{"formula": "O11Pr2Te4", "sg": "No. 15", "xc": "HSE06, of the electrons alone, at long wavelengths", "birefringence magnitude": 0.251, "refractive index": 1.981}
{"formula": "SSb2", "sg": "No. 11", "xc": "r2SCAN+rVV10", "net spin moment [Bohr magnetons per atom]": 0.00}